Computed values

r2SCAN+rVV10 run on hydroxylated (101) face of α-cristobalite SiO2 with 4.9 OH nm⁻² present as single silanols, band of the twist of SiH2 bonded to N and O (one mode per cell) at the reacting site after the step O-SiMe3* + SiH2(NEt2)2 → O-SiH2(NEt2)* + SiMe3(NEt2) (earlier: SiMe3(NMe2) binds at O-H and loses NMe2 as HNMe2), cell area 1.6 nm² (remark: such values missed their lab check in r2SCAN+rVV10; the product may have lower forms) finished: vibrational frequency in the harmonic approximation = 771 1/cm, harmonic frequency of the deuterated isotopologue (D replacing H) = 563 1/cm